[HSE06 hybrid DFT] Ag2CdSiS3Se in Cm, (010) surface, 15.7 Å film: valence band maximum below the vacuum level = 6.5 eV
[HSEsol] VO₂ in #63, (110) surface plane, 14.0-Å-thick slab (remark: doubtful: this k-mesh is coarse for a metal): valence band maximum below the vacuum level = 5.0 eV
[PBEsol+D3(BJ)] CsKCd₂Sb₂ in #164, (112̄0) surface plane, 4.8-Å-thick slab: valence band maximum below the vacuum level = 3.0 eV
[DFT (PBEsol)] arsenopyrite-type RhP₂ in #14, (100) surface plane, 10.6-Å-thick slab: valence band maximum below the vacuum level = 5.3 eV